Calculated properties

Calculations on neutral antisite silicon on the germanium sublattice in ordered Si₁.₅Ge₀.₅C in Pmn2₁ (24-atom cell, from the pure elements) with hybrid DFT (HSE06) (remark: doubtful: it includes the strain energy of another functional's geometry) yield an E_form of -0.19 eV.